With MS-PBEl, we obtain for Al2NiPt (I-4m2) a density of states N(E) averaged over approximately EF ± 0.2 eV of 0.236 states/eV per atom and a Fermi velocity averaged over the Fermi surface of 7.819 10⁵ m/s.
With PET-OMat-S (machine-learned potential), we obtain for ordered MgS0.5Te0.5 (P3m1) an atomic volume of 28.4 A^3/atom.
Calculations on Sc2InAl2N5 (C2/m) (-1% biaxial strain in the (001) plane) with PBEsol (remark: without LO-TO splitting) yield a maximum zone-center phonon frequency (no LO-TO splitting) of 697 cm⁻¹.
With PBEsol, we obtain for LaO6Sc3 (R3) (remark: doubtful) a harmonic average of the effective mass of holes over crystal directions of 2.123 mₑ.
With optB86b-vdW, we obtain for Te2Zr (R-3m) a density of states N(E) averaged over approximately EF ± 0.2 eV of 0.323 states/eV per atom and a Fermi velocity averaged over the Fermi surface of 5.045 10⁵ m/s.
Calculations on IrPt2Ti (P4/mmm) with HSE12s yield a density of states N(E) averaged over approximately EF ± 0.2 eV of 0.499 states/eV per atom and a Fermi velocity averaged over the Fermi surface of 4.436 10⁵ m/s.
Calculations on Al3GeSc2 (R-3m) with AM05 yield a density of states N(E) averaged over approximately EF ± 0.2 eV of 0.363 states/eV per atom.
Calculations on BrCa2Sb (P4/mmm) with r2SCAN yield a harmonic average of the effective mass of holes over crystal directions of 0.168 mₑ.
With r2SCAN, we obtain for Ca2OS5 (C2) an atomic volume of 21.6 A^3/atom.
Calculations on ZnCdS2 (P-4m2) with r2SCAN yield a computed band-gap energy of 1.93 eV.
Calculations on Ru3Ti2 (I4/mmm) with PET-OMat-S (machine-learned potential) yield an enthalpy of formation of -0.43 eV atom⁻¹.
With r²SCAN+D3(BJ)-ATM, we obtain for ordered Mo0.25W0.75 (P2/m) an atomic volume of 15.8 A^3/atom.
Calculations on Bi2In3 (C2/m) with HSE06 yield a density of states N(E) averaged over approximately EF ± 0.4 eV of 0.346 states/eV per atom.
Calculations on ordered Cd0.5Hg0.5Se0.25S0.5Te0.25 (Pm) (uniaxial strain ε = -2% along [010]) with Hartree-Fock yield a computed Eg (direct) of 5.992 eV.
With r2SCAN, we obtain for Cl6Na2SnZn (R3) a frequency of the lowest Γ-point optical mode (negative values denote imaginary frequencies) of 58.79 cm⁻¹.
With HSE06, we obtain for CaS3Sn2 (I4/mmm) (uniaxial strain ε = +0.5% along [100]) an atomic volume of 24.4 A^3/atom.
Calculations on AgNbNiTa (P4mm) with rSCAN yield an atomic volume of 16.0 A^3/atom.
With rVV10, we obtain for ordered ZrS1.5Te0.5 (P3m1) an atomic volume of 25.1 A^3/atom.
With PBEsol, we obtain for CdCsCuSe2 (Cmme) a B0 of 20 GPa.
With SevenNet-l3i5+D3(BJ) (machine-learned potential), we obtain for K2TlPO4 (I-42m) an atomic volume of 17.9 A^3/atom.
Calculations on A15 IrV3 (ε_biax = +3.6% in the (111) plane, all other strains zero) with HSE06 yield a computed band-gap energy of 0.00 eV. When unstrained IrV3 (A15, Pm-3n) is measured, the band gap is 0 eV (a metal, no gap).
Calculations on Pb2Sb2O4BrCl (Amm2) (+1.6% uniaxial strain along [001], other dimensions held) with LAK yield a computed Eg (direct) of 2.545 eV.
With r2SCAN, we obtain for HfZrV10 (C2/m) (+0.8% biaxial strain in the (001) plane) a density of states N(E) averaged over approximately EF ± 0.4 eV of 1.560 states/eV per atom, an E_strain of 0.653 meV per atom and an average of the two in-plane principal stresses (tension taken as positive) of 1.157 GPa.
Calculations on MgZnSi2P4 (Cm) with PET-OMAD-S+D3(BJ) (machine-learned potential) yield a shear modulus (VRH average) of 36.84 GPa, a Hill-averaged Young's modulus of 96.48 GPa, a maximum phonon frequency at Γ (simulation cell) of 512.9 cm⁻¹, an enthalpy of mixing ΔH_mix from the Cm end members MgSiP2 and ZnSiP2 of 13.42 meV per atom, a Poisson's ratio νH in the Hill approximation of 0.309 and a speed of sound (longitudinal, polycrystalline) of 6.774 km/s.